Calculated properties

With DFT (PBEsol), we obtain for orthorhombic TiSnSe4 (titanium tin selenide) (space group No. 17) a formation energy of -0.53 eV per atom.
With HSE06 hybrid DFT, we obtain for tetragonal Nb-Co-Al compound Nb2CoAl8 (space group No. 123) (remark: doubtful: it includes the strain energy of another functional's geometry) a formation energy of -0.34 eV per atom.
Calculations on rhombohedral Ca-Pd-Pt compound Ca2PdPt3 (space group No. 166) with TM yield a formation energy of -0.77 eV per atom.
With DFT (PBEsol), we obtain for monoclinic NiCoSi2 (nickel cobalt silicide) (space group No. 4) a formation energy of -0.64 eV per atom.
Calculations on monoclinic La5Si2O12 (space group No. 12) with SevenNet-0 (machine-learned potential) yield a formation energy of -3.13 eV per atom.
Calculations on hexagonal Zr4AlC2As (space group No. 187) with r2SCAN+SOC yield a formation energy of -0.96 eV per atom.
With r2SCAN meta-GGA, we obtain for tetragonal Sr2ScTaO6 (strontium scandium tantalum oxide) (space group No. 123) a formation energy of -3.49 eV per atom.
With PET-OMAD-S (machine-learned potential), we obtain for Ti3NbN4 (space group Pm-3m) a formation energy of -1.76 eV per atom.
With PBEsol+SOC, we obtain for tetragonal Nb-W-Pd compound NbW2Pd3 (space group No. 123) (remark: doubtful: it includes the strain energy of another functional's geometry) a formation energy of -0.06 eV per atom.
With vdW-DF3-opt2, we obtain for trigonal ZrSSe (space group No. 164) a formation energy of -1.56 eV per atom.
With DFT (PBEsol), we obtain for monoclinic Pt-Pd-Au compound Pt10PdAu (space group No. 12) a formation energy of 0.01 eV per atom.
With HSE06 hybrid DFT, we obtain for hexagonal Zr-Co-Ni-Al compound Zr3CoNi2Al3 (space group No. 189) a formation energy of -0.58 eV per atom.
Calculations on In2Ga2P3Sb (space group Cmm2) with DFT-LDA yield a formation energy of -0.20 eV per atom.
Calculations on tetragonal LaTiN2 (lanthanum titanium nitride) (space group No. 123) with TM yield a formation energy of -1.40 eV per atom.
Calculations on monoclinic ZrSeTe (space group No. 12) with N12 (remark: doubtful: it includes the strain energy of another functional's geometry) yield a formation energy of -1.04 eV per atom.
With r2SCAN meta-GGA, we obtain for Fr3AtI2Br3Cl3 (space group Cm) a formation energy of -1.32 eV per atom.
With r2SCAN+D3(BJ), we obtain for trigonal SrZrV2O8 (strontium zirconium vanadium oxide) (space group No. 164) a formation energy of -3.04 eV per atom.
With PET-OMat-S (machine-learned potential), we obtain for tetragonal ZrTi2InB (zirconium titanium indium boride) (space group No. 123) a formation energy of -0.39 eV per atom.
With SevenNet-0 (machine-learned potential), we obtain for monoclinic Li2BiSbTe4 (space group No. 10) a formation energy of -0.52 eV per atom.
Calculations on tetragonal Hf-Zr-Li-Ag compound HfZrLiAg (space group No. 99) with HSE06 hybrid DFT (remark: doubtful: it includes the strain energy of another functional's geometry) yield a formation energy of -0.02 eV per atom.
Calculations on Al2B3N4Sb (space group Imm2) with DFT-LDA yield a formation energy of -0.63 eV per atom.
Calculations on CaPd3Au2 (space group P6/mmm) with r2SCAN meta-GGA yield a formation energy of -0.49 eV per atom.
Calculations on GaAsTe2 (space group R-3m) with MS0 yield a formation energy of -0.05 eV per atom.
Calculations on HfZr5AuSn (space group Pmm2) with DFT-LDA (remark: doubtful: it includes the strain energy of another functional's geometry) yield a formation energy of -0.41 eV per atom.